Within r2SCAN meta-GGA, Mg on Si's site next to a vacancy of O in alpha-quartz SiO2 (P3221) (net spin 0 μB at charge 0 and 1 μB at charge -1, in a metastable form at charge -1) (remark: one vibration describes it poorly; from an extrapolated curve; such barriers missed their lab check, and real ones can be far lower) is found to have a classical barrier for electron capture at charge state 0 (configuration-coordinate diagram) of 0.27 eV and a Marcus barrier for conduction-band electron capture by the 0 charge state of 0.08 eV. Within rev-vdW-DF2//r2SCAN+rVV10, the etch step CF3I(g) → CF3 (on 1 Si) + I (on 1 Si) (CF3I breaking its C-I bond) on Si(111)-(2×2) in the adatom/rest-atom reconstruction, adsorbate-free (1.54 nm² surface cell) (remark: not checked against measurements) is found to have an adsorption energy before reaction (negative if bound) of -0.56 eV and a reaction energy ΔEr from the isolated reactants to the product of -2.90 eV. An I atom (bonded to Ga of the surface) of reacted SiH2I2 (split into H2ISi (on Ga and N) and I (on Ga)) on bare GaN(10-10) (coverage 1.01 per nm²) was studied in HSE06 ΔSCF on r2SCAN+rVV10 geometries (remark: not checked against measurements; other products may be lower), where its I 3d5/2 core-level shift (CLS) from the line of I bound to Si in gas-phase SiH2I2 equals -2.20 eV. Within HSE06 hybrid DFT, La on Al's site next to Zn on Al's site in alpha-Al2O3 (R-3c) (in its lowest form at each charge) (remark: the supercell may bias an open shell's anisotropy; not checked against measurements) is found to have a (0/-1) charge transition level above the VBM at -1.5% hydrostatic volume change of 1.691 eV, a (0/-1) charge transition level above the VBM at +1.5% hydrostatic volume change of 1.658 eV, an ε(0/-1) − E_VBM at -2% biaxial (001) strain of 1.765 eV, an ε(0/-1) − E_VBM at +2% biaxial (001) strain of 1.386 eV, a (0/-1) charge transition level above the VBM at -1% strain under uniaxial stress along [100], most favorable defect orientation of 1.707 eV and a (0/-1) charge transition level above the VBM at +1% strain under uniaxial stress along [100], most favorable defect orientation of 1.651 eV.